DFT results

crystal, space group, system, method, remark, result
Al1 As8 Ga7, "F-43m, cubic", "interstitial C, ordered alloy, chemical potentials referenced to the elemental phases", HSE06 hybrid DFT, a lower state may be missing; not checked against measurements, formation energy with the Fermi level at midgap 4.87 eV; most stable charge state with the Fermi level at midgap 0.00 e; ΔE_f(q = +1) with the Fermi energy at the VBM 4.58 eV; ΔE_f(q = 0) with the Fermi energy at the VBM 4.87 eV; ΔE_f(q = -1) with the Fermi energy at the VBM 5.87 eV
Mg1 Se4 Zn3, "P-43m, cubic", "Zn-site Fe, ordered alloy, chemical potentials referenced to the elemental phases", rev-vdW-DF2 with HSE06 band edges, not checked against measurements, formation energy with the Fermi level at midgap 1.56 eV; most stable charge state with the Fermi level at midgap 0.00 e